DFT results

Compound	System	Method	Remark	Result
loss of H⁺ from [Ce(HO2)(H2O)6]²⁺ to form [Ce(HO2)(OH)(H2O)5]⁺ in aqueous solution	ligand, in any protonation state: peroxide	r2SCAN-D4/SMD//B3LYP-D4 with no outer waters and a literature proton hydration energy	the same calculation in ωB97M-V/SMD missed its lab check; the method's mean absolute error on like measurements is 4.0 log units; Ce's f orbital was held fixed, which can move it by several kJ/mol	pKa at 25 °C 10.8
deprotonation of [PdCl2(H2O)2] to [PdCl2(OH)(H2O)]⁻ and H⁺ in aqueous solution	-	ωB97M-V/SMD//B3LYP-D4 with 12 explicit outer waters	this method missed its lab check; the method's mean absolute error on like measurements is 1.6 log units	pKa at 25 °C 4.4; standard Gibbs energy of reaction at 25 °C 25.0 kJ/mol
the aqueous equilibrium [AsO3(OH)]²⁻ ⇌ [AsO4]³⁻ + H⁺	-	PBE0-D3(BJ)/SMD//B3LYP-D4 with no outer waters and a literature proton hydration energy	the same calculation in ωB97M-V/SMD missed its lab check; the method's mean absolute error on like measurements is 4.1 log units	pKa at 25 °C 23.1
dissociation of [Ir(H2O)6]³⁺ into [Ir(OH)(H2O)5]²⁺ and H⁺ in water	-	LC-ωPBE-D3(BJ)/SMD//B3LYP-D4 with no outer waters and a literature proton hydration energy	the same calculation in ωB97M-V/SMD missed its lab check; the method's mean absolute error on like measurements is 4.1 log units	pKa at 25 °C -0.6
the aqueous equilibrium C5H12NO2S⁺ ⇌ C5H11NO2S + H⁺	ligand, in any protonation state: L-methioninate	ωB97M-V/SMD//B3LYP-D4 with 12 explicit outer waters plus a DLPNO-CCSD(T) correction found without them	the method's mean absolute error on like measurements is 1.0 log units	pKa at 25 °C 0.9
loss of H⁺ from [YF(H2O)7]²⁺ to form [YF(OH)(H2O)6]⁺ in aqueous solution	-	ωB97M-V/SMD//B3LYP-D4 with 12 explicit outer waters plus a DLPNO-CCSD(T) correction found without them	the same calculation in ωB97M-V/SMD missed its lab check; the method's mean absolute error on like measurements is 1.9 log units	pKa at 25 °C 7.2
acid ionization of [Cu(C2O4)(H2O)4] to [Cu(C2O4)(OH)(H2O)2]⁻ and H⁺ with loss of H2O in aqueous solution	ligand, in any protonation state: oxalate	r2SCAN-D4/SMD//B3LYP-D4 with no outer waters and a literature proton hydration energy	the same calculation in ωB97M-V/SMD missed its lab check; the method's mean absolute error on like measurements is 4.0 log units	pKa at 25 °C 8.2
the aqueous equilibrium [VO2(C3H4O4)(H2O)3]⁺ ⇌ [VO(C3H2O4)(OH)(H2O)2] + H2O + H⁺	ligand, in any protonation state: malonate	PBE0-D3(BJ)/SMD//B3LYP-D4 with 12 explicit outer waters	the same calculation in ωB97M-V/SMD missed its lab check; the method's mean absolute error on like measurements is 2.2 log units	pKa at 25 °C -6.7
acid dissociation C4H3O4⁻ ⇌ C4H2O4²⁻ + H⁺ in aqueous solution	ligand, in any protonation state: maleate	PBE0-D3(BJ)/SMD//B3LYP-D4 with no outer waters and a literature proton hydration energy	the same calculation in ωB97M-V/SMD missed its lab check; the method's mean absolute error on like measurements is 3.8 log units	pKa at 25 °C 9.3
the aqueous equilibrium [Al(OH)3(H2O)2] ⇌ [Al(OH)4]⁻ + H2O + H⁺	-	ωB97M-V/SMD//B3LYP-D4 with 12 explicit outer waters plus a DLPNO-CCSD(T) correction found without them	the same calculation in ωB97M-V/SMD missed its lab check; the method's mean absolute error on like measurements is 1.9 log units	pKa at 25 °C 5.7
aqueous equilibrium [Cu(SO4)(H2O)2]⁻ ⇌ [Cu(SO4)(OH)]²⁻ + H2O + H⁺	ligand, in any protonation state: sulfate	PBE0-D3(BJ)/SMD//B3LYP-D4 with 12 explicit outer waters	the same calculation in ωB97M-V/SMD missed its lab check; the method's mean absolute error on like measurements is 2.2 log units	pKa at 25 °C 9.1
loss of H⁺ from [Mn(OH)(H2O)5]²⁺ to form [Mn(OH)2(H2O)4]⁺ in aqueous solution	-	PBE0-D3(BJ)/SMD//B3LYP-D4 with 12 explicit outer waters	the same calculation in ωB97M-V/SMD missed its lab check; the method's mean absolute error on like measurements is 2.2 log units; a structure keeps a stray imaginary mode	pKa at 25 °C 2.5